1. GeS2 glass, reaction Ge-S + HCl → Ge-Cl + H-S of one molecule with one Ge-S bond, at one 2.21 Å bond picked as typical, with the attacked Ge bonded to 4 S, and the leaving S to 2 Ge at an angle of 98° to the bond, at the transition state: r²SCAN+rVV10 (remark: a learned potential made the glass; leaves out any barrier to the bond's final parting) imaginary frequency ω_i of the unstable mode in an otherwise rigid glass 357 1/cm, Ge–S distance for the scissile bond (attacked to departing atom) 2.36 angstrom, Ge(attacked)–Cl(molecule) distance 2.69 angstrom, distance of the transferred hydrogen atom from the molecule's chlorine atom 1.82 angstrom, distance between the leaving-group sulfur and the transferring hydrogen 1.45 angstrom
2. H12Si108 model of a-Si:H with 10% H, reaction Si-H + H2S → Si-SH + H2 of one molecule with one Si-H bond, at one 1.49 Å bond picked for a low transition state, with the attacked Si bonded to 1 H and 3 Si, and the leaving H to 1 Si, at the transition state: r²SCAN+rVV10 (remark: a learned potential made the glass; other bonds change too) imaginary frequency ω_i of the unstable mode in an otherwise rigid glass 444 1/cm, Si–H distance for the scissile bond (attacked to departing atom) 2.09 angstrom, Si(attacked)–S(molecule) distance 3.15 angstrom, distance of the transferred hydrogen atom from the molecule's sulfur atom 2.23 angstrom, leaving-H to transferred-H distance 0.79 angstrom
3. amorphous SiOCN with 11% H (modelled as Si40O40N18C10H14), reaction Si-C + HCl → Si-Cl + H-C of one molecule with one Si-C bond, at one 1.88 Å bond picked as typical, with the attacked Si bonded to 2 O and 2 C, and the leaving C to 2 H and 2 Si at angles of 106°, 107° and 120° to the bond, at the transition state: r²SCAN+rVV10 (remark: the glass is a bond-switching model) imaginary frequency ω_i of the unstable mode in an otherwise rigid glass 626 1/cm, Si–C distance for the scissile bond (attacked to departing atom) 2.20 angstrom, Si(attacked)–Cl(molecule) distance 2.63 angstrom, distance of the transferred hydrogen atom from the molecule's chlorine atom 1.70 angstrom, distance between the leaving-group carbon and the transferring hydrogen 1.29 angstrom
4. Nb2O5 glass, reaction Nb-O + H2 → Nb-H + H-O of one molecule with one Nb-O bond, at one 1.86 Å bond picked as typical, with the attacked Nb bonded to 6 O, and the leaving O to 2 Nb at an angle of 145° to the bond, at the transition state: r²SCAN+rVV10 (remark: a learned potential made the glass; other bonds change too; reducing the cations instead may be far more favourable; the attacked bond doesn't fully break) imaginary frequency ω_i of the unstable mode in an otherwise rigid glass 873 1/cm, Nb–O distance for the scissile bond (attacked to departing atom) 2.30 angstrom, Nb···H separation of the attacked centre and the guest molecule's attacking atom 1.97 angstrom, r(attacking H···transferred H) 0.99 angstrom, distance between the leaving-group oxygen and the transferring hydrogen 1.22 angstrom
5. organosilicate glass (SiCOH) in porous form (methyl:Si = 2:3, cell formula Si27C18O45H54), reaction Si-CH3 + HBr → Si-Br + CH4 of one molecule with one Si-CH3 bond, at one 1.84 Å bond picked as typical, with the attacked Si bonded to 3 O and 1 C, and the leaving C to 3 H and 1 Si at angles of 110°, 110° and 112° to the bond, at the transition state: r²SCAN+rVV10 (remark: the glass is a bond-switching model) imaginary frequency ω_i of the unstable mode in an otherwise rigid glass 219 1/cm, Si–C distance for the scissile bond (attacked to departing atom) 2.28 angstrom, Si(attacked)–Br(molecule) distance 2.93 angstrom, distance of the transferred hydrogen atom from the molecule's bromine atom 2.05 angstrom, distance between the leaving-group carbon and the transferring hydrogen 1.20 angstrom
6. Si2N2O glass, reaction Si-N + CH3OH → Si-OCH3 + H-N of one molecule with one Si-N bond, at one 1.74 Å bond picked for a low product, with the attacked Si bonded to 1 O and 3 N, and the leaving N to 3 Si at angles of 115° and 121° to the bond, at the transition state: r²SCAN+rVV10 (remark: a learned potential made the glass; the attacked bond doesn't fully break) imaginary frequency ω_i of the unstable mode in an otherwise rigid glass 1470 1/cm, Si–N distance for the scissile bond (attacked to departing atom) 1.97 angstrom, Si(attacked)–O(molecule) distance 1.73 angstrom, distance of the transferred hydrogen atom from the molecule's oxygen atom 1.23 angstrom, distance between the leaving-group nitrogen and the transferring hydrogen 1.39 angstrom
7. amorphous La2Si2O7, reaction Si-O + CH3OH → Si-OCH3 + H-O of one molecule with one Si-O bond, at one 1.63 Å bond picked for a low transition state and for a low product, with the attacked Si bonded to 4 O, and the leaving O to 1 Si and 2 La at angles of 100° and 130° to the bond, at the transition state: r²SCAN+rVV10 (remark: a learned potential made the glass; other bonds change too; the highest of 2 saddles) imaginary frequency ω_i of the unstable mode in an otherwise rigid glass 347 1/cm, Si–O distance for the scissile bond (attacked to departing atom) 1.68 angstrom, Si(attacked)–O(molecule) distance 2.66 angstrom, distance of the transferred hydrogen atom from the molecule's oxygen atom 1.14 angstrom, distance between the leaving-group oxygen and the transferring hydrogen 1.31 angstrom
8. amorphous HfSiO4, reaction Hf-O + CH3OH → Hf-OCH3 + H-O of one molecule with one Hf-O bond, at one 1.98 Å bond picked for a low transition state, with the attacked Hf bonded to 6 O, and the leaving O to 1 Si and 1 Hf at an angle of 142° to the bond, at the transition state: r²SCAN+rVV10 (remark: a learned potential made the glass; other bonds change too; the attacked bond doesn't fully break; a higher saddle may lie on the way) imaginary frequency ω_i of the unstable mode in an otherwise rigid glass 169 1/cm, Hf–O distance for the scissile bond (attacked to departing atom) 2.26 angstrom, Hf(attacked)–O(molecule) distance 2.25 angstrom, distance of the transferred hydrogen atom from the molecule's oxygen atom 1.25 angstrom, distance between the leaving-group oxygen and the transferring hydrogen 1.17 angstrom
9. H-containing amorphous SiBCN (8 at.% H, simulated as Si28B24N54C8H10), reaction Si-N + CH3OH → Si-OCH3 + H-N of one molecule with one Si-N bond, at one 1.77 Å bond picked for a low transition state, with the attacked Si bonded to 3 N and 1 C, and the leaving N to 1 H, 1 B and 1 Si at angles of 108° and 146° to the bond, at the transition state: r²SCAN+rVV10 (remark: the glass is a bond-switching model; other bonds change too) imaginary frequency ω_i of the unstable mode in an otherwise rigid glass 42 1/cm, Si–N distance for the scissile bond (attacked to departing atom) 2.76 angstrom, Si(attacked)–O(molecule) distance 1.83 angstrom, distance of the transferred hydrogen atom from the molecule's oxygen atom 0.98 angstrom, distance between the leaving-group nitrogen and the transferring hydrogen 2.78 angstrom
10. As2Se3 glass, reaction As-As + HF → As-F + H-As of one molecule with one As-As bond, at one 2.52 Å bond picked as typical, with the attacked As bonded to 2 Se and 1 As, and the leaving As to 2 Se and 1 As at angles of 93° and 106° to the bond, at the transition state: r²SCAN+rVV10 (remark: a learned potential made the glass; the highest of 3 saddles; a higher saddle may lie on the way) imaginary frequency ω_i of the unstable mode in an otherwise rigid glass 738 1/cm, distance between the attacked and leaving As atoms 2.51 angstrom, As(attacked)–F(molecule) distance 2.55 angstrom, distance of the transferred hydrogen atom from the molecule's fluorine atom 1.54 angstrom, distance between the leaving-group arsenic and the transferring hydrogen 1.59 angstrom
11. B/P co-doped amorphous silica (3 B and 2 P per 14 Si, Si28B6P4O75 supercell), reaction B-O + HBr → B-Br + H-O of one molecule with one B-O bond, at one 1.35 Å bond picked for a low product, with the attacked B bonded to 3 O, and the leaving O to 1 B and 1 Si at an angle of 134° to the bond, at the transition state: r²SCAN+rVV10 (remark: the glass is a bond-switching model; the attacked bond doesn't fully break) imaginary frequency ω_i of the unstable mode in an otherwise rigid glass 300 1/cm, B–O distance for the scissile bond (attacked to departing atom) 1.46 angstrom, B(attacked)–Br(molecule) distance 2.98 angstrom, distance of the transferred hydrogen atom from the molecule's bromine atom 2.28 angstrom, distance between the leaving-group oxygen and the transferring hydrogen 1.01 angstrom
12. amorphous silicon oxyfluoride (SiOF) whose F atomic fraction is 7% (represented by Si36F8O68), reaction Si-O + HBr → Si-Br + H-O of one molecule with one Si-O bond, at one 1.63 Å bond picked for a low product, with the attacked Si bonded to 4 O, and the leaving O to 2 Si at an angle of 128° to the bond, at the transition state: r²SCAN+rVV10 (remark: the glass is a bond-switching model; the highest of 2 saddles) imaginary frequency ω_i of the unstable mode in an otherwise rigid glass 383 1/cm, Si–O distance for the scissile bond (attacked to departing atom) 1.75 angstrom, Si(attacked)–Br(molecule) distance 3.21 angstrom, distance of the transferred hydrogen atom from the molecule's bromine atom 2.76 angstrom, distance between the leaving-group oxygen and the transferring hydrogen 1.00 angstrom
13. Ta3N5 glass, reaction Ta-N + NH3 → Ta-NH2 + H-N of one molecule with one Ta-N bond, at one 1.97 Å bond picked for a low transition state, with the attacked Ta bonded to 5 N, and the leaving N to 3 Ta at angles of 100° and 135° to the bond, at the transition state: r²SCAN+rVV10 (remark: a learned potential made the glass; other bonds change too; the attacked bond doesn't fully break) imaginary frequency ω_i of the unstable mode in an otherwise rigid glass 716 1/cm, Ta–N distance for the scissile bond (attacked to departing atom) 2.08 angstrom, Ta(attacked)–N(molecule) distance 2.66 angstrom, distance of the transferred hydrogen atom from the molecule's nitrogen atom 1.38 angstrom, distance between the leaving-group nitrogen and the transferring hydrogen 1.16 angstrom
14. hydrogenated amorphous carbon (a-C:H) with 36% H (modelled as C96H54), reaction C=C + HBr → C(Br)-CH of one molecule with one C=C bond, at one 1.35 Å bond picked for a low transition state, with the attacked C bonded to 1 H and 2 C, and the double bond's other C to 1 H and 2 C at angles of 118° and 125° to the bond, at the transition state: r²SCAN+rVV10 (remark: the glass is a bond-switching model; the highest of 2 saddles) imaginary frequency ω_i of the unstable mode in an otherwise rigid glass 26 1/cm, distance from the attacked C to the double bond's other C 1.50 Å, C(attacked)–Br(molecule) distance 3.24 angstrom, distance of the transferred hydrogen atom from the molecule's bromine atom 3.43 angstrom, distance from the double bond's other C to the transferred H 1.09 Å